Crystal & Symmetry & System & Theory & Remark & Result & measured \\
\hline
Ti$_2$NbPd & P4/mmm & (001) face & DFT-r2SCAN & - & surface formation energy 1.90 J m-2 & - \\
PtSnSi & R$\bar{3}$m & - & DFT-PBEsol & - & calculated density 9.68 g/cm3; signed distance to the hull of all other phases (positive above) 26 meV/atom; electronic DOS g(E$_F$) 0.37 per eV per atom & - \\
perovskite TlCrO$_3$ & - & (100) face & DFT-r2SCAN & - & surface formation energy 1.36 J m-2 & - \\
α-Cu3V2O8 & P-1 & - & r²SCAN+U & not an altermagnet & degree of spin polarisation of a current flowing in the best direction 0.00 %; max. AM spin splitting 0.00 eV; average altermagnetic spin splitting 0.000 eV & - \\
Ra$_6$Ca$_7$H$_{26}$ & C2/m & - & derived from the RPA on formation and cohesion (on r²SCAN's orbitals) & - & E$_{form}$(RPA) normalised by the number of H atoms -0.778 eV & - \\
CaLu2Te4 & P2/m & - & r²SCAN+rVV10 & - & calculated density 6.49 g/cm3; signed distance to the hull of all other phases (positive above) 12 meV/atom; cohesive energy 4.70 eV per atom & CaLu2Te4 (rhombohedral): density = 6.42 g/cm³ \\
ordered In$_{0.5}$Ga$_{0.5}$Se$_{0.5}$S$_{0.5}$ & P$\bar{3}$m1 & - & DFT-HSE06 & - & volume per atom 28.3 A^3/atom & - \\
Ag2I3Br & P-1 & - & rev-vdW-DF2 & - & magnetization M 0.00 μB per atom & - \\
copper disulfide & Pnnm & - & r²SCAN+rVV10 & - & magnetization M 0.00 μB per atom & - \\
CaGeO3 wollastonite & P-1 & - & DFT-HSE06 & - & calculated band gap 5.43 eV & - \\
ScInTe$_3$ & Cmc2$_1$ & - & r²SCANh & - & calculated minimum direct band gap 1.47 eV; calculated band gap in the presence of spin-orbit coupling 1.08 eV; calculated density 5.253 g/cm3; signed distance to the hull of all other phases (positive above) 14 meV/atom & - \\
boron trioxide-I & - & - & DFT-r2SCAN & - & formation energy per atom -2.54 eV per atom & formation enthalpy = -1272.8 kJ/mol (α (hexagonal), single crystal) \\
ordered Mg$_{0.25}$Zn$_{0.75}$S & P$\bar{4}$3m & (210) face & DFT-r2SCAN & - & surface formation energy 0.76 J m-2 & - \\
Hf$_2$AlSi$_2$ & Immm & - & DFT-r2SCAN & - & calculated density 8.81 g/cm3; signed distance to the hull of all other phases (positive above) 15 meV/atom; cohesive energy 5.80 eV per atom; electronic DOS g(E$_F$) 0.39 per eV per atom & - \\
Ti$_5$Ni$_3$ & R$\bar{3}$m & - & r²SCAN+rVV10 & the magnetic order is undecided & maximum local magnetic moment 0.44 Bohr magnetons; net magnetization 0.16 T; absolute DOS spin polarization at E$_F$ 7 %; E(lowest non-FM order) − E(FM) 4 meV per magnetic atom & - \\
CaGeN$_2$ & I$\bar{4}$2d & - & DFT-r2SCAN & - & structural energy difference, α-NaFeO$_2$-type minus given structure 309 meV/atom & - \\